According to DFT-r2SCAN, F(C) in 4H-SiC in P63mc (4H polytype, hexagonal (h) C site, charge -1, F relaxed off the site) has an off-centre shift of fluorine relative to the lattice site of 0.84 angstrom. At the r2SCAN+rVV10 level, the reaction B-O + NH3 → B-NH2 + H-O of one molecule with one B-O bond in amorphous Si30B8O72 (borosilicate glass, 4 B : 15 Si) (at one 1.36 Å bond picked for a low transition state, with the attacked B bonded to 3 O, and the leaving O to 1 B and 1 Si at an angle of 141° to the bond, at the transition state) (remark: the glass is a bond-switching model) shows a ν_imag (rest of the glass frozen) of 594 cm^-1, a distance of the departing oxygen atom from the attacked boron atom of 2.13 angstrom, a distance of the molecule's nitrogen atom from the attacked boron atom of 1.53 angstrom, a N(molecule)–H(transferred) distance of 1.15 angstrom and a distance between the leaving-group oxygen and the transferring hydrogen of 1.37 angstrom.